Cu₂GeSSe₂ in No. 36, +2.4% (010) biaxial strain
functional: r²SCAN
unit cell dimension a: 11.86 angstrom
b-axis lattice constant: 6.544 angstrom
lattice parameter c: 6.502 angstrom
theoretical density: 5.131 g cm⁻³
mean nearest-neighbour (NN) spacing: 2.319 angstrom
shortest bond length from Se to its first coordination sphere: 2.370 angstrom

Rb₂CsKAg₄S₄ in No. 12, +2% (100) biaxial strain, out-of-plane dimension fixed
functional: r²SCAN
strain energy E_s: 7.558 meV per atom
average in-plane stress (σ_xx + σ_yy)/2 (tensile > 0): 2.104 GPa

tetragonal SrCuO₂, +1.6% (001) biaxial strain
functional: HSE06
calculated electronic band gap: 0.0 eV
expt.: unstrained SrCuO2 (phase not stated): optical gap 1.8 eV (charge-transfer gap)

Mg₃SeTe₂ in No. 119
functional: LDA
conduction-band effective mass: 0.19 m0

indium thallium sulfide (InTlS₂) in No. 140
functional: SCAN+rVV10
remark: doubtful: it includes the strain energy of another functional's geometry
E_f: -0.2 eV per atom

ruthenium tungsten oxide (RuWO₅) in No. 38
functional: HSE06
density of states within about 0.2 eV of the Fermi energy: 0.161 states/eV per atom

Hf₄CO₃ in No. 221
functional: SevenNet-l3i5 (machine-learned potential)
average volume per atom: 12 Å^3/atom

InGa3Al4N8 in R3m
functional: MACE-MPA-0 (machine-learned potential)
E_f: -0.9 eV per atom